DFT results

| Compound | Symmetry | Theory | Remark | Lattice thermal conductivity along the c axis at 300 K [W/(m K)] |
|---|---|---|---|---|
| Al$_3$P$_2$As | I$\bar{4}$m2, no. 119 | DFT (PBEsol) | doubtful | 30.36 |